First-principles data

## a-SiO₂ (4.1 OH/nm²), reaction O-[C3H9Si]* + MoF6 → O-MoF5* + [C3H9Si]F at a full inhibitor layer of (dimethylamino)trimethylsilane (bound by SiMe3(NMe2) + H* → SiC3H9* + C2H7N; 2.8 per nm²), less one molecule per cell,, 1.45 nm² cell
HSE06-D3(BJ)//r²SCAN+rVV10 results
remark: not checked against measurements; an unconfirmed saddle; one patch of a glass that a learned potential made; the slab has a lower form
TS energy relative to separated reactants: 1.44 eV
activation energy Ea referenced to the adsorbed state: 1.88 eV

## a-Al₂O₃ (7.2 OH/nm²), reaction C6H5S* + H2 → PhSH + H* at a full inhibitor layer of benzenethiol (bound by PhSH + OH* → C6H5S* + H2O; 2.7 per nm²), 1.11 nm² cell
rev-vdW-DF2//r²SCAN+rVV10 results
remark: r2SCAN+rVV10 missed its lab check on layers' densities and losses; a higher saddle may lie on the way; one patch of a glass that a learned potential made; the reference surface relaxed to a lower form; the slab has a lower form
TS energy relative to separated reactants: 1.28 eV

## bare Ru(0001) surface, reaction Hf(NEtMe)4 → C12H31HfN4* + H* (by C-H scission; Hf(NEtMe)4 = tetrakis(ethylmethylamido)hafnium) at a full inhibitor layer of ethanol (bound by EtOH → C2H5O* + ½ H2; 5.7 per nm²), 1.57 nm² cell
optB88-vdW//r²SCAN+rVV10 results
remark: not checked against measurements; an unconfirmed saddle; the inhibitors move aside, over an unknown barrier
TS energy relative to separated reactants: 0.90 eV
activation energy Ea referenced to the adsorbed state: 1.84 eV
change in transition-state energy due to the inhibitor (inhibited − uninhibited, most favorable site on each): 3.53 eV

## amorphous Si₃N₄ with 4.3×10¹⁴ cm⁻² NH₂ and 4.3×10¹⁴ cm⁻² NH, reaction RuO4 → RuO4* (in which the surface's Si-N bond parts) at a full inhibitor layer of methanesulfonic acid (bound by MeSO3H + NH2* → CH3SO3* + NH3; 3.4 per nm²), 1.16 nm² cell
rev-vdW-DF2//r²SCAN+rVV10 results
remark: not checked against measurements; a structure isn't fully relaxed; from a constrained structure, not a true saddle; its edge-sharing tetrahedra may be unusually reactive; its electronic state is in doubt; one patch of a glass that a learned potential made; other bonds change too; the slab has a lower form
TS energy relative to separated reactants: 5.20 eV
activation energy Ea referenced to the adsorbed state: 5.63 eV
change in transition-state energy due to the inhibitor (inhibited − uninhibited, most favorable site on each): 4.87 eV

## a-HfO₂ (6.7 OH/nm²), reaction O-H* + Hf(MeCp)2Me(OMe) → O-Hf(MeCp)2(OMe)* + CH4 (Hf(MeCp)2Me(OMe) = methoxo(methyl)bis(methylcyclopentadienyl)hafnium) at a full inhibitor layer of trimethoxy(propyl)silane (bound by Si(nPr)(OMe)3 + H* → SiC5H13O2* + CH4O; 2.5 per nm²), 1.19 nm² cell
optB88-vdW//r²SCAN+rVV10 results
remark: not checked against measurements; from a constrained structure, not a true saddle; one patch of a glass that a learned potential made
TS energy relative to separated reactants: 3.74 eV
activation energy Ea referenced to the adsorbed state: 4.84 eV
change in transition-state energy due to the inhibitor (inhibited − uninhibited, most favorable site on each): 4.39 eV

## bare W(110) surface, reaction Hf(NMe2)4 → C8H23HfN4* + H* (by C-H scission; Hf(NMe2)4 = tetrakis(dimethylamido)hafnium) at a full inhibitor layer of benzotriazole (bound by benzotriazole → C6H5N3*; 2.0 per nm²), 1.48 nm² cell
r²SCAN+rVV10 results
remark: not checked against measurements
TS energy relative to separated reactants: -0.28 eV
activation energy Ea referenced to the adsorbed state: 0.85 eV
change in transition-state energy due to the inhibitor (inhibited − uninhibited, most favorable site on each): 3.34 eV
reaction energy from the separated reactants to the adsorbed products: -0.75 eV

## bare Mo(110) surface, reaction Mo(NtBu)2(NMe2)2 → Mo(NtBu)(NMe2)2* + NtBu* (Mo(NtBu)2(NMe2)2 = bis(tert-butylimido)bis(dimethylamido)molybdenum) at a full inhibitor layer of acetic acid (bound by AcOH → C2H3O* + O* + ½ H2; 3.9 per nm²), less one molecule per cell,, 1.54 nm² cell
r²SCAN+rVV10 results
remark: not checked against measurements; from a constrained structure, not a true saddle; the inhibitors move aside, over an unknown barrier
TS energy relative to separated reactants: 0.31 eV
activation energy Ea referenced to the adsorbed state: 1.59 eV
change in transition-state energy due to the inhibitor (inhibited − uninhibited, most favorable site on each): 5.14 eV